* the reaction Rh(C2H4)2(acac)* → Rh(C2H4)2* + acac* on Rh(211) precovered with 1.7 acac per nm², 1.78 nm² cell, acac: acetylacetonate: RPBE//rev-vdW-DF2 (remark: a lower path may have been missed; any barrier to entering the layer is left out; DFT didn't follow the whole path) Ea,app (from the gas-phase reactant) 2.24 eV